1. interstitial H near the interface of orthorhombic Hf0.5Zr0.5O2(100) on amorphous SiO2, 2.8 Å into the amorphous SiO2 from interface 2, bonded to 1 O at charge +1, bonded to 1 Si + 1 Zr at charge -1: HISS (remark: one site in one model; a metastable level in HSE06; its depth differs with its charge; the same calculation in HSE06 missed its lab check) ε(+1/0) − E_VBM (orthorhombic Hf₀.₅Zr₀.₅O₂) 5.70 eV, ε(0/-1) − E_VBM (orthorhombic Hf₀.₅Zr₀.₅O₂) 3.02 eV